With r²SCAN+SOC, we obtain for a (101) slab of Nb4 Si1 Zn1 (#124) (thickness t = 7.8 Å) a work function of 4.0 eV.
Calculations on a neutral missing cadmium atom (site 4 of 6) in Cd6 S4 Se3 Zn1 (#160) (supercell size: 42 atoms) with DFT (r2SCAN) (remark: doubtful: the moment doesn't fit the electron count, so bands are partly filled on this k-mesh) yield a net spin moment of the cell of 1.249 μB and a largest spin moment on one atom of 0.211 μB.
Calculations on a sheet of Hf2SSe3 (P2/m) (2 layers) with HISS+SOC yield an electron affinity of 4.9 eV.
Calculations on a neutral Br vacancy (6-fold site) in Tl5Br3I2 (C2/m) (30-atom cell) with DFT-PBEsol (remark: doubtful: the moment doesn't fit the electron count, so bands are partly filled on this k-mesh) yield a net spin moment of the cell of 0.748 μB and a largest spin moment on one atom of 0.029 μB.